Task: estimate the r2SCAN result for an O atom (bonded to 2 Ga and 1 Zn; 2.82 Å from the defect) at an O vacancy holding two H (charge 0; as two H on metals; the missing O was bonded to 3 Ga; nearest metals Ga at 1.6 Å, Ga at 2.0 Å, Ga at 2.1 Å, Ga at 3.5 Å and Ga at 3.5 Å) in amorphous gallium zinc oxide with an atomic Ga:Zn ratio of 5:1 (remark: not checked against measurements; a learned potential made the glass; with the core hole its sign may differ).
Answer: initial-state O 1s binding-energy shift (relative to its element's mean in the defect-free film) 0.32 eV and initial-state O 1s binding-energy shift (relative to the same atom without the defect) 0.21 eV

Task: estimate the r2SCAN result for an O atom (neighbours Ga at 1.85 Å (which has 4 O), Zn at 2.04 Å (3 O), Zn at 2.05 Å (5 O), In at 2.14 Å (5 O)) in amorphous InGaZnO4 of low density (5.53 g/cm³) (defect-free, quenched sample 3) (remark: not checked against measurements; a learned potential made the glass).
Answer: initial-state O 1s binding-energy shift (relative to its element's mean in the defect-free film) 0.62 eV